DFT results

CsKPt<sub>4</sub>Se<sub>6</sub> (space group R3m)
functional: HSE06 hybrid DFT
remark: doubtful: it includes the strain energy of another functional's geometry
mixing energy relative to CsPt<sub>2</sub>Se<sub>3</sub> and KPt<sub>2</sub>Se<sub>3</sub> in the R-3m structure: 5.795 meV per atom